DFT results

With r2SCAN+rVV10, we obtain for the reaction Hf-O + HCl → Hf-Cl + H-O of one molecule with one Hf-O bond in vitreous Hf₂Si₂O₅N₂ (for a single Hf–O bond of 2.33 Å chosen as representative, the attacked Hf having 5 O and 3 N nearest neighbours and the leaving O having 1 Si and 2 Hf, at 92° and 100° to the bond) (remark: this method missed its lab check on reaction energies; a learned potential made the glass; other bonds change too; the search is unsure in glasses with a metal; the molecule falls apart with no barrier; includes a lasting rearrangement of the glass) a free energy of reaction (each gas at 1 bar, 25 °C) of 0.81 eV, a free energy of reaction (each gas at 1 bar, 400 °C) of 1.40 eV and a free energy of reaction (each gas at 1 bar, 900 °C) of 2.16 eV.
With r2SCAN+rVV10, we obtain for the reaction Al-O + H2 → Al-H + H-O of one molecule with one Al-O bond in vitreous Zr₂Al₂O₇ (for a representative 1.73 Å bond between the Al under attack (bound to 4 O) and the leaving-group O (bound to 2 Al and 1 Zr, at 117° and 130° to the bond)) (remark: this method missed its lab check on reaction energies; a learned potential made the glass; the search is unsure in glasses with a metal; the attacked bond doesn't fully break) a free energy of reaction (each gas at 1 bar, 25 °C) of 1.74 eV, a free energy of reaction (each gas at 1 bar, 400 °C) of 2.23 eV and a free energy of reaction (each gas at 1 bar, 900 °C) of 2.89 eV.
With r2SCAN+rVV10, we obtain for the reaction Se-Se + H2 → Se-H + H-Se of one molecule with one Se-Se bond in vitreous As₂Se₃ (chosen typical bond 2.36 Å, attacked Se 1×Se + 1×As, leaving Se 1×Se + 1×As at 97° to the bond) (remark: this method missed its lab check on reaction energies; a learned potential made the glass) a free energy of reaction (each gas at 1 bar, 25 °C) of 0.54 eV, a free energy of reaction (each gas at 1 bar, 400 °C) of 0.97 eV and a free energy of reaction (each gas at 1 bar, 900 °C) of 1.54 eV.
With r2SCAN+rVV10, we obtain for the reaction Si-O + H2 → Si-H + H-O of one molecule with one Si-O bond in vitreous MgSiO₃ (at one 1.56 Å bond between the attacked Si (bonded to 4 O) and the leaving O (bonded to 1 Si and 1 Mg, bond angle 144°), selected for its low transition state) (remark: this method missed its lab check on reaction energies; a learned potential made the glass; the search is unsure in glasses with a metal; the attacked bond doesn't fully break) a free energy of reaction (each gas at 1 bar, 25 °C) of 1.81 eV, a free energy of reaction (each gas at 1 bar, 400 °C) of 2.29 eV and a free energy of reaction (each gas at 1 bar, 900 °C) of 2.93 eV.
With r2SCAN+rVV10, we obtain for the reaction Zr-O + H2S → Zr-SH + H-O of one molecule with one Zr-O bond in vitreous ZrO₂ (one scissile bond of 2.01 Å selected for a low-lying transition state, with 6 O around the target Zr and 3 Zr around the leaving O, whose other bonds are at 99° and 151° to it) (remark: this method missed its lab check on reaction energies; a learned potential made the glass; other bonds change too; the search is unsure in glasses with a metal; the attacked bond doesn't fully break) a free energy of reaction (each gas at 1 bar, 25 °C) of 0.99 eV, a free energy of reaction (each gas at 1 bar, 400 °C) of 1.67 eV and a free energy of reaction (each gas at 1 bar, 900 °C) of 2.53 eV.
Calculations on the reaction Ge-Se + NH3 → Ge-NH2 + H-Se of one molecule with one Ge-Se bond in vitreous GeSe₂ (one scissile bond of 2.4 Å selected for a low-lying transition state, with 4 Se around the target Ge and 2 Ge around the leaving Se, whose other bond is at 79° to it) with r2SCAN+rVV10 (remark: this method missed its lab check on reaction energies; a learned potential made the glass) yield a free energy of reaction (each gas at 1 bar, 25 °C) of 0.57 eV, a free energy of reaction (each gas at 1 bar, 400 °C) of 1.10 eV and a free energy of reaction (each gas at 1 bar, 900 °C) of 1.75 eV.
With r2SCAN+rVV10, we obtain for the reaction Nb-O + CH3OH → Nb-OCH3 + H-O of one molecule with one Nb-O bond in vitreous Nb₂O₅ (attack at the Nb of one NbO5 unit, 1.8 Å bond picked for low final-state energy, leaving O shared by 2 Nb with a bridging angle of 142°) (remark: this method missed its lab check on reaction energies; a learned potential made the glass; other bonds change too; the search is unsure in glasses with a metal; the attacked bond doesn't fully break) a free energy of reaction (each gas at 1 bar, 25 °C) of -0.19 eV, a free energy of reaction (each gas at 1 bar, 400 °C) of 0.54 eV and a free energy of reaction (each gas at 1 bar, 900 °C) of 1.46 eV.
Calculations on the reaction Sn-O + H2 → Sn-H + H-O of one molecule with one Sn-O bond in amorphous ZnSnO3 (at one 2 Å bond picked as typical, with the attacked Sn bonded to 5 O, and the leaving O to 2 Sn and 1 Zn at angles of 126° and 132° to the bond) with r2SCAN+rVV10 (remark: this method missed its lab check on reaction energies; a learned potential made the glass; the search is unsure in glasses with a metal; reducing the cations instead may be far more favourable; the attacked bond doesn't fully break) yield a free energy of reaction (each gas at 1 bar, 25 °C) of 1.51 eV, a free energy of reaction (each gas at 1 bar, 400 °C) of 2.01 eV and a free energy of reaction (each gas at 1 bar, 900 °C) of 2.69 eV.
Calculations on the reaction Zn-O + HF → Zn-F + H-O of one molecule with one Zn-O bond in vitreous Zn₂SiO₄ (at one 2.01 Å bond chosen for a low-lying TS, where the attacked Zn has 4 O neighbors and the leaving O has 1 Si and 3 Zn, at 106°, 112° and 113° to the bond) with r2SCAN+rVV10 (remark: this method missed its lab check on reaction energies; a learned potential made the glass; other bonds change too; the search is unsure in glasses with a metal; the molecule falls apart with no barrier; includes a lasting rearrangement of the glass) yield a free energy of reaction (each gas at 1 bar, 25 °C) of -0.61 eV, a free energy of reaction (each gas at 1 bar, 400 °C) of -0.01 eV and a free energy of reaction (each gas at 1 bar, 900 °C) of 0.78 eV.
Calculations on the reaction Si-H + H2S → Si-SH + H2 of one molecule with one Si-H bond in amorphous hydrogenated silicon with 10 at.% hydrogen content (simulated as H₁₂Si₁₀₈) (at one typical 1.5 Å bond, attacked Si bonded to 1 H and 3 Si, leaving H bonded to 1 Si) with r2SCAN+rVV10 (remark: this method missed its lab check on reaction energies; a learned potential made the glass; some cells of the glass have a lower form) yield a free energy of reaction (each gas at 1 bar, with the by-product removed to the gas, 25 °C) of -0.06 eV, a free energy of reaction (each gas at 1 bar, with the by-product removed to the gas, 400 °C) of 0.09 eV and a free energy of reaction (each gas at 1 bar, with the by-product removed to the gas, 900 °C) of 0.24 eV.
Calculations on the reaction Ge-Ge + HF → Ge-F + H-Ge of one molecule with one Ge-Ge bond in vitreous GeSe (attack on Ge bonded to 2 Se and 2 Ge at one representative 2.53 Å bond, displacing Ge bonded to 2 Se and 2 Ge at 95°, 108° and 139° to the breaking bond) with r2SCAN+rVV10 (remark: this method missed its lab check on reaction energies; a learned potential made the glass; other bonds change too) yield a free energy of reaction (each gas at 1 bar, 25 °C) of 0.64 eV, a free energy of reaction (each gas at 1 bar, 400 °C) of 1.15 eV and a free energy of reaction (each gas at 1 bar, 900 °C) of 1.80 eV.
Calculations on the reaction Si-O + HBr → Si-Br + H-O of one molecule with one Si-O bond in amorphous SiO2 of ordinary density, built by bond switching (at one 1.6 Å bond picked as typical, with the attacked Si bonded to 4 O, and the leaving O to 2 Si at an angle of 155° to the bond) with r2SCAN+rVV10 (remark: this method missed its lab check on reaction energies; the glass is a bond-switching model; the attacked bond doesn't fully break) yield a free energy of reaction (each gas at 1 bar, 25 °C) of 2.01 eV, a free energy of reaction (each gas at 1 bar, 400 °C) of 2.61 eV and a free energy of reaction (each gas at 1 bar, 900 °C) of 3.37 eV.
Calculations on the reaction Si-Si + H2 → Si-H + H-Si of one molecule with one Si-Si bond in x = 1.75 composition of a-SiOₓ modeled by Si₄₀O₇₀ (at one 2.33 Å bond picked for a low transition state and as typical, with the attacked Si bonded to 3 O and 1 Si, and the leaving Si to 2 O and 2 Si at angles of 103°, 113° and 114° to the bond) with r2SCAN+rVV10 (remark: this method missed its lab check on reaction energies; the glass is a bond-switching model) yield a free energy of reaction (each gas at 1 bar, 25 °C) of 1.00 eV, a free energy of reaction (each gas at 1 bar, 400 °C) of 1.51 eV and a free energy of reaction (each gas at 1 bar, 900 °C) of 2.21 eV.
Calculations on the reaction Al-O + NH3 → Al-NH2 + H-O of one molecule with one Al-O bond in vitreous Al₃O₃N (one typical site, r(Al–O) = 1.77 Å, CN of attacked Al = 3 O + 1 N, CN of leaving O = 3 Al, θ(Al–O–Al) = 112°, 114° from the reacting bond) with r2SCAN+rVV10 (remark: this method missed its lab check on reaction energies; a learned potential made the glass; other bonds change too; the search is unsure in glasses with a metal; the attacked bond doesn't fully break) yield a free energy of reaction (each gas at 1 bar, 25 °C) of 2.77 eV, a free energy of reaction (each gas at 1 bar, 400 °C) of 3.43 eV and a free energy of reaction (each gas at 1 bar, 900 °C) of 4.27 eV.
Calculations on the reaction La-O + NH3 → La-NH2 + H-O of one molecule with one La-O bond in vitreous La₂Hf₂O₇ (one 2.41 Å target bond screened for a low TS and a low product, attacked La coordinated by 6 O, leaving O coordinated by 1 Hf and 2 La at 86° and 117° to the bond) with r2SCAN+rVV10 (remark: this method missed its lab check on reaction energies; a learned potential made the glass; other bonds change too; the search is unsure in glasses with a metal; the energy may include a settling of the glass) yield a free energy of reaction (each gas at 1 bar, 25 °C) of 0.30 eV, a free energy of reaction (each gas at 1 bar, 400 °C) of 0.90 eV and a free energy of reaction (each gas at 1 bar, 900 °C) of 1.65 eV.
Calculations on the reaction Ge-O + NH3 → Ge-NH2 + H-O of one molecule with one Ge-O bond in vitreous GeO₂ (d(Ge–O) = 1.76 Å for one typical bond, attacked Ge: O at 1.76, 1.76, 1.76, 1.77 Å, leaving O: 2 Ge, angle to the bond 126°) with r2SCAN+rVV10 (remark: this method missed its lab check on reaction energies; a learned potential made the glass; other bonds change too; includes a lasting rearrangement of the glass) yield a free energy of reaction (each gas at 1 bar, 25 °C) of 0.41 eV, a free energy of reaction (each gas at 1 bar, 400 °C) of 1.03 eV and a free energy of reaction (each gas at 1 bar, 900 °C) of 1.82 eV.
With r2SCAN+rVV10, we obtain for the reaction Si-CH3 + CH3OH → Si-OCH3 + CH4 of one molecule with one Si-CH3 bond in amorphous SiC:H dielectric whose H atomic fraction is 42% (represented by Si₄₀C₄₄H₆₀) (site picked for a low product: 1.89 Å bond, attacked Si coordinated by 4 C, leaving C coordinated by 3 H and 1 Si at 104°, 109°, 122° to the bond) (remark: this method missed its lab check on reaction energies; the glass is a bond-switching model) a free energy of reaction (each gas at 1 bar, with the by-product removed to the gas, 25 °C) of -1.40 eV, a free energy of reaction (each gas at 1 bar, with the by-product removed to the gas, 400 °C) of -1.28 eV and a free energy of reaction (each gas at 1 bar, with the by-product removed to the gas, 900 °C) of -1.13 eV.
With r2SCAN+rVV10, we obtain for the reaction Ti-O + CH3OH → Ti-OCH3 + H-O of one molecule with one Ti-O bond in amorphous TiO2 (at one 1.93 Å bond picked for a low product, with the attacked Ti bonded to 5 O, and the leaving O to 2 Ti at an angle of 155° to the bond) (remark: this method missed its lab check on reaction energies; a learned potential made the glass; other bonds change too; the search is unsure in glasses with a metal; the attacked bond doesn't fully break; includes a lasting rearrangement of the glass) a free energy of reaction (each gas at 1 bar, 25 °C) of 0.40 eV, a free energy of reaction (each gas at 1 bar, 400 °C) of 1.13 eV and a free energy of reaction (each gas at 1 bar, 900 °C) of 2.06 eV.
Calculations on the reaction S-S + HBr → S-Br + H-S of one molecule with one S-S bond in vitreous GeS₂ (at one 2.06 Å bond picked for a low transition state, with the attacked S bonded to 1 S and 1 Ge, and the leaving S to 2 S at an angle of 107° to the bond) with r2SCAN+rVV10 (remark: this method missed its lab check on reaction energies; a learned potential made the glass) yield a free energy of reaction (each gas at 1 bar, 25 °C) of 1.23 eV, a free energy of reaction (each gas at 1 bar, 400 °C) of 1.78 eV and a free energy of reaction (each gas at 1 bar, 900 °C) of 2.48 eV.